{"compound": "WZrLi2O6", "space_group": "R3", "method": "DFT-PBE", "remark": "doubtful", "me* [mₑ]": 1.26}
{"compound": "ordered Ge0.25Si0.75O2", "space_group": "C2", "system": "-1.5% [010] uniaxial strain", "method": "GLLB-SC", "me* [mₑ]": 0.68}
{"compound": "ordered Ge0.5Si0.5O2", "space_group": "C2", "system": "P = 4 GPa", "method": "vdW-DF-cx", "me* [mₑ]": 0.74}
{"compound": "In2GeSiO7", "space_group": "Cm", "system": "-1.5% (001) biaxial strain", "method": "DFT (r2SCAN)", "me* [mₑ]": 0.32}
{"compound": "GaTe", "system": "sheet, -0.75% biaxial strain in its plane", "method": "DFT (r2SCAN)", "me* [mₑ]": 0.27}
{"compound": "ordered Sn1.5Ge1.5N4", "space_group": "P-6", "method": "DFT-PBE", "me* [mₑ]": 0.18}
{"compound": "ordered AlSb0.75As0.25", "space_group": "P-43m", "method": "WC", "me* [mₑ]": 0.17}
{"compound": "Hf2ZrTiO8", "space_group": "Pmm2", "system": "at 5 GPa", "method": "optB88-vdW", "remark": "doubtful: the differences between the cells may be largely numerical noise or rounding", "me* [mₑ]": 1.28}